Q: What does HISS give for interstitial hydrogen near the GeO2/Ge(110) heterointerface (host a-GeO2, depth from interface 2: 1.8 Å, bonded neighbors: 1 O at q = +1, 1 O at q = -1) (remark: one site in one model; shallow levels aren't counted; its depth differs with its charge)?
A: The thermodynamically stable charge state across the entire band gap of Ge is 1 e.